With PBEsol on HSE06 geometries, we obtain for Ta at the Hf position in hafnia (HfO₂) (space group #29) (charge 0, spin 1/2, about C1 symmetry, nucleus: Hf with 7 O at 2.04 to 2.23 Å, 3.5 Å from the atom with the most spin) (remark: hardly checked against measurements for such a metal; the electron may be partly the host's own; the isotropic part lacks core polarization) an isotropic component of the ¹⁷⁷Hf hyperfine tensor of 9.96 MHz and a dipolar ¹⁷⁷Hf hyperfine coupling constant T (A∥ = a_iso + 2T) of 0.30 MHz.